At the TASK level, interstitial hydrogen near the interface between SiO₂ and Si(111) (host a-SiO₂, depth from interface 2: 1.2 Å, bonded neighbors: 1 O at q = +1, 1 Si at q = -1) (remark: one site in one model; shallow levels aren't counted; a stable charge may be missing) shows a stable charge state at the Si VBM of 1 e and a charge state of lowest formation energy at the Si conduction band minimum of -1 e.